First-principles data

- Ga₄Co₅Cr [P4/mmm]: DFT (r2SCAN) volume magnetization μ0M 0.41 T, spin polarization P at the Fermi energy 53 %
- MnTlSbI₆ [P312]: r2SCAN+U+rVV10 E_above_hull 41 meV/atom, ρ_calc 5.12 g cm⁻³, E_form (SOC) -0.540 eV/atom
- Ga₃PdCa₃Si₂ [P6̄2m]: DFT (r2SCAN) number of 4d electrons per palladium atom in filled states 9.3, occupied Pd 4d band center relative to the Fermi level -3.16 eV, number of 4s electrons per gallium atom in filled states 1.2, occupied Ga 4s band center relative to the Fermi level -6.35 eV, number of 4p electrons per gallium atom in filled states 2.4, occupied Ga 4p band center relative to the Fermi level -2.93 eV
- C₄H₁₅N₅O₅S [P1̄]: r2SCAN+rVV10 conduction-band effective mass at 17° to the b direction 4.6 mₑ, effective mass of electrons at an angle of 19° to the normal of the ab plane 13 mₑ
- Sn₂PbRb₂Se₄ [C2/m]: r2SCAN+rVV10 formation enthalpy -0.8 eV/atom
- Mn₃Co₂S₈ [C2/m]: DFT (r2SCAN) number of 3d electrons per cobalt atom in filled states 7.6, centroid of the occupied Co 3d PDOS (E_VBM = 0) -1.68 eV, number of 3d electrons per manganese atom in filled states 5.3, centroid of the occupied Mn 3d PDOS (E_VBM = 0) -3.32 eV, number of 3p electrons per sulfur atom in filled states 4.6, centroid of the occupied S 3p PDOS (E_VBM = 0) -3.33 eV
- Fe₉Nb₂Hf [R3̄m]: DFT (r2SCAN) Vzz(Hf) 17.2 ×10²¹ V/m², ηQ(Hf) 0.00, magnitude of CQ(Hf) 1398 MHz, highest ν_NQR(Hf) 300 MHz, Vzz(Nb) 2.12 ×10²¹ V/m², ηQ(Nb) 0.00
- AgLuTe₂ [P4̄2₁m]: r2SCAN+rVV10 atomic volume 28 Å³/atom
- URhAl [P-62m]: DFT (r2SCAN) total DOS at the Fermi energy calculated with SOC 0.83 per eV per atom
- ZrHfMg [P4/nmm]: DFT (r2SCAN) hyperbolic spectral bandwidth Δ(ħω) 0.00 eV, mean imaginary dielectric constant ε₂ due to interband transitions at wavelengths of 800 to 2500 nm 44
- AlAuAg₄ [Cmmm]: DFT (r2SCAN) (remark: metallic, and in good metals electrons carry most of the heat) bulk/shear modulus ratio 3.78, longitudinal sound velocity 3.82 km/s, transverse speed of sound 1.69 km/s, average acoustic velocity 1.90 km/s, Debye temp. 221 K, glass limit of κ_lat 0.61 W/mK
- Zr3O [R32]: DFT (r2SCAN) formation enthalpy -1.5 eV/atom
- RhNi₃La₂P₄ [P4̄m2]: DFT (r2SCAN) magnetization M 0.1 μ_B/atom
- Ga₂CdSeS₃ [P1]: DFT (r2SCAN) electron effective mass along an axis tilted 21 degrees from [11̄0] 0.21 mₑ, electron effective mass along an axis tilted 21 degrees from [011̄] 0.22 mₑ, effective mass of electrons at an angle of 12° to the normal of the ab plane 0.27 mₑ
- Sr2SeO5 [I4mm]: DFT (r2SCAN) Bader volume averaged over Sr sites 17.3 Å³, Bader volume averaged over Se sites 7.9 Å³, Bader volume averaged over O sites 15.0 Å³
- ZnCoY₂ [P2₁/m]: DFT (r2SCAN) formation enthalpy -0.2 eV/atom